PBEsol predicts that tetragonal MgBeSe$_2$ in P$\bar{4}$m2 has a computed electronic band gap of 2.67 eV.